DFT results

CsScTe2 [R-3m, no. 166] by M06 => theoretical Eg 2.19 eV
AgCuF6 [P312, no. 149], +3.6% shear strain between [11-20] and [1-100] by HISS => theoretical Eg 3.27 eV
Ge3TiO8 [P2/m, no. 10] by HSE06 hybrid DFT => theoretical Eg 3.08 eV
bronze-phase TiO2, +1% uniaxial strain along [010] by HSE06 hybrid DFT => theoretical Eg 4.33 eV; vs experiment: TiO2 (TiO2 (B), C2/m): band gap = 3.0 eV (n-type)
Al3BN2Sb2 [P3m1, no. 156] by HISS => theoretical Eg 0.00 eV
Li2AgPSe4 [I-42m] by EV93 => theoretical Eg 1.66 eV
HfRuAl2 [I-4m2, no. 119] by DFT (PBEsol) (remark: doubtful: the gap is so narrow that the bands may be crossed or inverted) => theoretical Eg 0.09 eV
CuAsTe [Pnma, no. 62] by HSE06 hybrid DFT => theoretical Eg 0.00 eV
ZnGeS2 [P3m1], on the lattice of ZnGeSe2 by HSE06 hybrid DFT => theoretical Eg 2.01 eV
TiMo3Si2C6 [P3m1, no. 156], -0.75% uniaxial strain along [0001] by DFT-LDA => theoretical Eg 0.00 eV
Cs2HfBr5I [I4mm], +1% uniaxial strain along [110] by r2SCANh => theoretical Eg 3.76 eV
FeCo2Ga4 [I4/mmm, no. 139] by r2SCAN meta-GGA (remark: doubtful) => theoretical Eg 0.00 eV
Zn4GeSe5 [I4, no. 79] by HSEsol => theoretical Eg 1.22 eV
Mo2Si3C5 [R3m, no. 160] by DFT-LDA => theoretical Eg 0.00 eV
Li2H4O2BrI [Pmm2, no. 25], +1% uniaxial strain along [001] by evGW@r2SCAN => theoretical Eg 7.15 eV
ordered Au2AgZn0.5Cd0.5 [I4/mmm, no. 139], +1% uniaxial strain along [110] by HSE03 => theoretical Eg 0.00 eV